BEEF-vdW on rev-vdW-DF2 geometries run on bare Ti(0001) substrate, ordered monolayer of the carboxylic acid C11H5F17O2 (R-COOH → RCOO* + ½ H2, R = 1H,1H,2H,2H-perfluorodecyl), 2.69 molecules per nm², 1 per cell (remark: not checked against measurements; r2SCAN+rVV10's magnetism here may be an artefact; a carboxylate has bent over, and binds through its carbon too; without spin, though the layer may be magnetic) finished: per-molecule reaction energy ΔE_r (from the uncoated surface and gaseous reactant, ΔE_r < 0 favorable) = -5.22 eV